DFT results

Formula, Symmetry, System, Functional, Remark, Result
rhombohedral Cd3Nb2PSb3, R3m, -, LAK, -, "near-Fermi-level density of states (DOS, window half-width ≈ 0.4 eV) 0.620 states/eV per atom"
orthorhombic tungsten(VI) sulfide (WS3), Imma, "neutral vacancy on the S sublattice (V_S) (3-fold site), 32-atom supercell", DFT-PBEsol, -, "near-Fermi-level density of states (DOS, window half-width ≈ 0.4 eV) 0.513 states/eV per atom"
cubic AuW3, Fm-3m, -, RPBE, -, "near-Fermi-level density of states (DOS, window half-width ≈ 0.4 eV) 1.037 states/eV per atom"
orthorhombic ordered Ta0.2Nb0.8N, Amm2, -, DFT-PBEsol, -, "near-Fermi-level density of states (DOS, window half-width ≈ 0.4 eV) 0.117 states/eV per atom"
niccolite (nickel monoarsenide), -, "(11-20) surface plane, 9.1 Å thin film", DFT-r2SCAN, -, "near-Fermi-level density of states (DOS, window half-width ≈ 0.4 eV) 0.515 states/eV per atom"
MoReS4, -, sheet, DFT-PBE, -, "near-Fermi-level density of states (DOS, window half-width ≈ 0.4 eV) 0.439 states/eV per atom"
tetragonal ordered Ta0.5Nb0.5C, P4/mmm, "Ti on the Ta site (Ti_Ta), dopant: Ti, 25%", DFT-r2SCAN, -, "near-Fermi-level density of states (DOS, window half-width ≈ 0.4 eV) 0.329 states/eV per atom"
Hf2Zr3TiN6, P3m1, -, DFT-PBEsol, -, "near-Fermi-level density of states (DOS, window half-width ≈ 0.4 eV) 0.322 states/eV per atom"
TaVWN3, P-6, -, DFT-PBEsol, -, "near-Fermi-level density of states (DOS, window half-width ≈ 0.4 eV) 0.548 states/eV per atom"
orthorhombic Al6Nb4Si3Zn3, Pmm2, -, DFT-PBE, -, "near-Fermi-level density of states (DOS, window half-width ≈ 0.4 eV) 0.286 states/eV per atom"
tetragonal ordered Sn0.5Ge0.5, I-4m2, "As on the Ge site (As_Ge), biaxial ε_∥ = +1.5% on (001), 6.25% As", DFT-r2SCAN, -, "near-Fermi-level density of states (DOS, window half-width ≈ 0.4 eV) 0.125 states/eV per atom"
rhombohedral ordered Ge2.5Si0.5C, R3m, "B on the Si site (B_Si), substitution level 1/4", DFT (LDA), -, "near-Fermi-level density of states (DOS, window half-width ≈ 0.4 eV) 0.106 states/eV per atom"
C54 titanium disilicide, Fddd, "vanadium on the Ti site, dopant: V, 25%", DFT-PBE, -, "near-Fermi-level density of states (DOS, window half-width ≈ 0.4 eV) 0.327 states/eV per atom"
rhombohedral CGeSi2, R3m, "neutral C antisite on the Ge site (C_Ge), 28-atom supercell", DFT-PBE, -, "near-Fermi-level density of states (DOS, window half-width ≈ 0.4 eV) 0.154 states/eV per atom"
BaPtSi3, I4mm, "neutral C interstitial, 25-atom cell", r2SCAN+rVV10, -, "near-Fermi-level density of states (DOS, window half-width ≈ 0.4 eV) 0.313 states/eV per atom"
SnBi, Imm2, under +2.4% of biaxial strain in the (100) plane, DFT-PBEsol, -, "near-Fermi-level density of states (DOS, window half-width ≈ 0.4 eV) 0.530 states/eV per atom"
orthorhombic B3GaSb4, Pmm2, -, DFT-PBE, -, "near-Fermi-level density of states (DOS, window half-width ≈ 0.4 eV) 0.044 states/eV per atom"
rhombohedral AlInNSb, R3m, "Ge on the Sb site (Ge_Sb), substitution level 1/7", DFT-PBEsol, doubtful, "near-Fermi-level density of states (DOS, window half-width ≈ 0.4 eV) 0.246 states/eV per atom"
trigonal CHfNZr, P3m1, -, vdW-DF-cx, -, "near-Fermi-level density of states (DOS, window half-width ≈ 0.4 eV) 0.318 states/eV per atom"
trigonal ordered W0.5Mo0.5N, P3m1, -, DFT-PBEsol, -, "near-Fermi-level density of states (DOS, window half-width ≈ 0.4 eV) 0.660 states/eV per atom"
tetragonal CoH2Ni, P4/mmm, -, DFT-r2SCAN, -, "near-Fermi-level density of states (DOS, window half-width ≈ 0.4 eV) 0.556 states/eV per atom; spin polarization ratio near the Fermi energy -58.43 %; maximum site-projected spin moment 1.451 Bohr magnetons"
Sn2S3Te, P3m1, "P substituting for Te, 1 in 4", PBE+D3(BJ), -, "near-Fermi-level density of states (DOS, window half-width ≈ 0.4 eV) 0.206 states/eV per atom"
trigonal CHfN2Zr2, P3m1, "P on the N site (P_N) (next to 3 Hf and 3 Zr), dopant: P, 12.5%", DFT-PBE, -, "near-Fermi-level density of states (DOS, window half-width ≈ 0.4 eV) 0.290 states/eV per atom"
monoclinic ordered Ba0.5Sr0.5Si2, P2/m, "neutral vacancy on the Ba sublattice (V_Ba), 24-atom supercell", DFT-PBEsol, -, "near-Fermi-level density of states (DOS, window half-width ≈ 0.4 eV) 0.354 states/eV per atom"